Calculated properties

Ti3NbGa2 (P4/mmm, tetragonal) by DFT-r2SCAN → interband part of Im ε(ω) at a photon energy of 3 eV 16, interband part of Im ε(ω) at a photon energy of 5 eV 12
LaNiBi2 (P4/nmm, tetragonal) by r²SCAN+rVV10 → interband part of Im ε(ω) at a photon energy of 0.5 eV 92, interband part of Im ε(ω) at a photon energy of 0.75 eV 38, interband part of Im ε(ω) at a photon energy of 1 eV 22, interband part of Im ε(ω) at a photon energy of 1.25 eV 13, interband part of Im ε(ω) at a photon energy of 1.5 eV 11, interband part of Im ε(ω) at a photon energy of 2 eV 15
Co4Al3Si (P4/mmm, tetragonal) by DFT-r2SCAN → interband part of Im ε(ω) at a photon energy of 0.5 eV 29, interband part of Im ε(ω) at a photon energy of 0.75 eV 20, interband part of Im ε(ω) at a photon energy of 1 eV 16, interband part of Im ε(ω) at a photon energy of 1.25 eV 13, interband part of Im ε(ω) at a photon energy of 1.5 eV 13, interband part of Im ε(ω) at a photon energy of 2 eV 13
AlSnSe (R-3m, rhombohedral) by r²SCAN+rVV10 → interband part of Im ε(ω) at a photon energy of 0.5 eV 9.2, interband part of Im ε(ω) at a photon energy of 0.75 eV 5.7, interband part of Im ε(ω) at a photon energy of 1 eV 1.3, interband part of Im ε(ω) at a photon energy of 1.25 eV 0.85, interband part of Im ε(ω) at a photon energy of 1.5 eV 1.1, interband part of Im ε(ω) at a photon energy of 2 eV 2.5
ScNiGaN (P4/nmm) by DFT-r2SCAN → interband part of Im ε(ω) at a photon energy of 3 eV 9.8, interband part of Im ε(ω) at a photon energy of 5 eV 6.9
CoNi2B (Cmcm, orthorhombic) by DFT-r2SCAN → interband part of Im ε(ω) at a photon energy of 0.5 eV 60, interband part of Im ε(ω) at a photon energy of 0.75 eV 48, interband part of Im ε(ω) at a photon energy of 1 eV 44, interband part of Im ε(ω) at a photon energy of 1.25 eV 37, interband part of Im ε(ω) at a photon energy of 1.5 eV 27, interband part of Im ε(ω) at a photon energy of 2 eV 18
Mn2RhIr (I4/mmm, tetragonal) by DFT-r2SCAN → interband part of Im ε(ω) at a photon energy of 3 eV 26, interband part of Im ε(ω) at a photon energy of 5 eV 6.4
RuIr3 (I4/mmm, tetragonal) by DFT-r2SCAN → interband part of Im ε(ω) at a photon energy of 3 eV 21, interband part of Im ε(ω) at a photon energy of 5 eV 6.2
Ti5ZnAl2 (I4/mmm, tetragonal) by DFT-r2SCAN → interband part of Im ε(ω) at a photon energy of 0.5 eV 62, interband part of Im ε(ω) at a photon energy of 0.75 eV 67, interband part of Im ε(ω) at a photon energy of 1 eV 48, interband part of Im ε(ω) at a photon energy of 1.25 eV 40, interband part of Im ε(ω) at a photon energy of 1.5 eV 27, interband part of Im ε(ω) at a photon energy of 2 eV 17
V7Ga (I4/mmm) by DFT-r2SCAN → interband part of Im ε(ω) at a photon energy of 0.5 eV 101, interband part of Im ε(ω) at a photon energy of 0.75 eV 48, interband part of Im ε(ω) at a photon energy of 1 eV 47, interband part of Im ε(ω) at a photon energy of 1.25 eV 57, interband part of Im ε(ω) at a photon energy of 1.5 eV 34, interband part of Im ε(ω) at a photon energy of 2 eV 22
Sc4NiPd2Zn (R-3m, rhombohedral) by DFT-r2SCAN → interband part of Im ε(ω) at a photon energy of 3 eV 7.5, interband part of Im ε(ω) at a photon energy of 5 eV 9.1
AgAu5Bi (P4/mmm, tetragonal) by DFT-r2SCAN → interband part of Im ε(ω) at a photon energy of 0.5 eV 104, interband part of Im ε(ω) at a photon energy of 0.75 eV 61, interband part of Im ε(ω) at a photon energy of 1 eV 39, interband part of Im ε(ω) at a photon energy of 1.25 eV 27, interband part of Im ε(ω) at a photon energy of 1.5 eV 17, interband part of Im ε(ω) at a photon energy of 2 eV 13
Zr6GeTe2 (P-62m, hexagonal) by DFT-r2SCAN → interband part of Im ε(ω) at a photon energy of 3 eV 13, interband part of Im ε(ω) at a photon energy of 5 eV 9.1
TmCd2 (P6/mmm, hexagonal) by DFT-r2SCAN → interband part of Im ε(ω) at a photon energy of 3 eV 12, interband part of Im ε(ω) at a photon energy of 5 eV 6.1
HfCoNiSn (F-43m, cubic) by DFT-r2SCAN → interband part of Im ε(ω) at a photon energy of 0.5 eV 42, interband part of Im ε(ω) at a photon energy of 0.75 eV 35, interband part of Im ε(ω) at a photon energy of 1 eV 62, interband part of Im ε(ω) at a photon energy of 1.25 eV 26, interband part of Im ε(ω) at a photon energy of 1.5 eV 18, interband part of Im ε(ω) at a photon energy of 2 eV 12
V2IrGa (Immm) by DFT-r2SCAN → interband part of Im ε(ω) at a photon energy of 3 eV 20, interband part of Im ε(ω) at a photon energy of 5 eV 13
MgPtCu4 (F-43m, cubic) by DFT-r2SCAN → interband part of Im ε(ω) at a photon energy of 3 eV 12, interband part of Im ε(ω) at a photon energy of 5 eV 3.4
La4Au2O (Cmce, orthorhombic) by DFT-r2SCAN → interband part of Im ε(ω) at a photon energy of 0.5 eV 46, interband part of Im ε(ω) at a photon energy of 0.75 eV 39, interband part of Im ε(ω) at a photon energy of 1 eV 31, interband part of Im ε(ω) at a photon energy of 1.25 eV 29, interband part of Im ε(ω) at a photon energy of 1.5 eV 23, interband part of Im ε(ω) at a photon energy of 2 eV 14
Sr2NiSn6 (Amm2, orthorhombic) by DFT-r2SCAN → interband part of Im ε(ω) at a photon energy of 3 eV 11, interband part of Im ε(ω) at a photon energy of 5 eV 6.5
Ca3Rh4Sn4 (I-43m, cubic) by DFT-r2SCAN → interband part of Im ε(ω) at a photon energy of 3 eV 8.6, interband part of Im ε(ω) at a photon energy of 5 eV 6.5
Mg4PdAu5 (P4/mmm, tetragonal) by DFT-r2SCAN → interband part of Im ε(ω) at a photon energy of 0.5 eV 74, interband part of Im ε(ω) at a photon energy of 0.75 eV 41, interband part of Im ε(ω) at a photon energy of 1 eV 29, interband part of Im ε(ω) at a photon energy of 1.25 eV 28, interband part of Im ε(ω) at a photon energy of 1.5 eV 21, interband part of Im ε(ω) at a photon energy of 2 eV 12
Ca3Pd4Al4 (I-43m, cubic) by DFT-r2SCAN → interband part of Im ε(ω) at a photon energy of 3 eV 7.3, interband part of Im ε(ω) at a photon energy of 5 eV 3.9
Y4Rh2Pd (R-3m) by DFT-r2SCAN → interband part of Im ε(ω) at a photon energy of 0.5 eV 38, interband part of Im ε(ω) at a photon energy of 0.75 eV 33, interband part of Im ε(ω) at a photon energy of 1 eV 28, interband part of Im ε(ω) at a photon energy of 1.25 eV 23, interband part of Im ε(ω) at a photon energy of 1.5 eV 20, interband part of Im ε(ω) at a photon energy of 2 eV 15
MgRhZn (Amm2, orthorhombic) by DFT-r2SCAN → interband part of Im ε(ω) at a photon energy of 0.5 eV 35, interband part of Im ε(ω) at a photon energy of 0.75 eV 22, interband part of Im ε(ω) at a photon energy of 1 eV 30, interband part of Im ε(ω) at a photon energy of 1.25 eV 29, interband part of Im ε(ω) at a photon energy of 1.5 eV 27, interband part of Im ε(ω) at a photon energy of 2 eV 17
Ca4MgIn5 (P4/mmm, tetragonal) by DFT-r2SCAN → interband part of Im ε(ω) at a photon energy of 3 eV 9.3, interband part of Im ε(ω) at a photon energy of 5 eV 4.1
ScZrIn (P6_3/mmc, hexagonal) by DFT-r2SCAN → interband part of Im ε(ω) at a photon energy of 0.5 eV 37, interband part of Im ε(ω) at a photon energy of 0.75 eV 43, interband part of Im ε(ω) at a photon energy of 1 eV 42, interband part of Im ε(ω) at a photon energy of 1.25 eV 25, interband part of Im ε(ω) at a photon energy of 1.5 eV 23, interband part of Im ε(ω) at a photon energy of 2 eV 16
Sr5Ga9 (R-3m, rhombohedral) by DFT-r2SCAN → interband part of Im ε(ω) at a photon energy of 0.5 eV 40, interband part of Im ε(ω) at a photon energy of 0.75 eV 48, interband part of Im ε(ω) at a photon energy of 1 eV 41, interband part of Im ε(ω) at a photon energy of 1.25 eV 36, interband part of Im ε(ω) at a photon energy of 1.5 eV 28, interband part of Im ε(ω) at a photon energy of 2 eV 23
Fe5Co (P4/mmm) by DFT-r2SCAN → interband part of Im ε(ω) at a photon energy of 3 eV 16, interband part of Im ε(ω) at a photon energy of 5 eV 5.7
La8Au2Zn (C2/m) by DFT-r2SCAN → interband part of Im ε(ω) at a photon energy of 3 eV 8.3, interband part of Im ε(ω) at a photon energy of 5 eV 4.8
Ba3Sb2O7 (I4/mmm, tetragonal) by DFT-r2SCAN → interband part of Im ε(ω) at a photon energy of 0.5 eV 0.00, interband part of Im ε(ω) at a photon energy of 0.75 eV 0.06, interband part of Im ε(ω) at a photon energy of 1 eV 2.6, interband part of Im ε(ω) at a photon energy of 1.25 eV 12, interband part of Im ε(ω) at a photon energy of 1.5 eV 0.36, interband part of Im ε(ω) at a photon energy of 2 eV 0.00
LaPd6Sn (P4/mmm, tetragonal) by DFT-r2SCAN → interband part of Im ε(ω) at a photon energy of 3 eV 14, interband part of Im ε(ω) at a photon energy of 5 eV 8.6
NbPtZn (P63/mmc) by DFT-r2SCAN → interband part of Im ε(ω) at a photon energy of 0.5 eV 24, interband part of Im ε(ω) at a photon energy of 0.75 eV 17, interband part of Im ε(ω) at a photon energy of 1 eV 28, interband part of Im ε(ω) at a photon energy of 1.25 eV 46, interband part of Im ε(ω) at a photon energy of 1.5 eV 51, interband part of Im ε(ω) at a photon energy of 2 eV 35